Simulation summary

With r2SCAN, we obtain for TiCu3Al8 [No. 21] (P = 12 GPa) a maximum first-shell bond length around titanium of 2.560 angstrom and a volume change of -9.506 %.

With r2SCAN, we obtain for TiRhPtCu [No. 47] a maximum first-shell bond length around titanium of 2.799 angstrom.

With HSE06, we obtain for ramsdellite-type TiO2 a maximum first-shell bond length around titanium of 2.064 angstrom.

With r2SCAN, we obtain for TiAlO3 [No. 62] a maximum first-shell bond length around titanium of 2.282 angstrom.